First-principles data

We ran revTPSS on ordered ZnSe0.5Te0.5 (I-42d) (remark: doubtful: it includes the strain energy of another functional's geometry) and found that its ΔH_f is -0.5 eV atom⁻¹.
We ran DFT (PBEsol) on MnNaSb (P4/nmm) (remark: not the ground state; without LO-TO splitting) and found that its maximum zone-center phonon frequency (no LO-TO splitting) is 194 cm⁻¹.
When Zn4Hg2S5Se (R3m) is calculated with HSE06 hybrid DFT, the calculated energy gap is 1.5 eV.
When SrPdCu4 (F-43m) is calculated with SevenNet-0 (machine-learned potential), the bulk modulus B is 97 GPa.
When ordered Cs0.5K0.5HO (P1) is calculated with DFT-LDA (remark: doubtful: the cell and its end members may not have kept one structure), the ΔE_mix vs. Cmc21 CsHO and Cmc21 KHO is 29.77 meV per atom.
When CuNi6Ta (P-6m2) is calculated with PET-OMat-S (machine-learned potential), the ΔH_f is -0.1 eV atom⁻¹.
We ran MS-B86bl on AuTi2 (I4/mmm) and found that its ΔH_f is -0.4 eV atom⁻¹.
When TlHSe (I4mm) is calculated with vdW-DF2, the volume per atom is 30 Å³ per atom.